Calculated properties

## clean TiN(100) surface, ordered monolayer of the thiol C6HF5S (R-SH → RS* + ½ H2, R = pentafluorophenyl)
BEEF-vdW on rev-vdW-DF2 geometries results
remark: not checked against measurements; a small difference, which magnifies errors
reaction energy per added molecule (on going from 2.80 to 3.20 per nm², negative if favourable): -1.0 eV
reaction energy per added molecule (on going from 3.20 to 3.74 per nm², negative if favourable): -1.1 eV

## bare Al(111), ordered monolayer of the carboxylic acid C12H24O3 (R-COOH → RCOO* + ½ H2, R = 11-hydroxyundecyl)
optB88-vdW on rev-vdW-DF2 geometries results
remark: not checked against measurements; a thicker slab binds a little more weakly; a small difference, which magnifies errors
reaction energy per added molecule (on going from 3.63 to 4.15 per nm², negative if favourable): -3.3 eV
reaction energy per added molecule (on going from 4.15 to 4.84 per nm², negative if favourable): -3.3 eV

## adsorbate-free Ta(110) surface, ordered monolayer of the phosphonic acid C6H7O3P (R-PO(OH)2 → RPO3H* + ½ H2, R = phenyl)
rev-vdW-DF2 results
remark: not checked against measurements; a small difference, which magnifies errors; at one density or more, a ring has leant over, and binds through its carbons; at one density or more, a proton has passed between the heads, so the equation gives their average form
reaction energy per added molecule (on going from 3.72 to 4.35 per nm², negative if favourable): -1.0 eV

## hydroxylated α-Al2O3(0001) slab with 15.3 bridging OH per nm² of surface, ordered monolayer of the aminosilane C15H36N2Si (O-H* + R-SiMe2(NMe2) → O-SiMe2R* + HNMe2, R = 11-aminoundecyl)
rev-vdW-DF2 results
remark: not checked against measurements; a small difference, which magnifies errors
reaction energy per added molecule (on going from 2.04 to 2.56 per nm², negative if favourable): -0.7 eV
reaction energy per added molecule (on going from 2.56 to 3.41 per nm², negative if favourable): 2.3 eV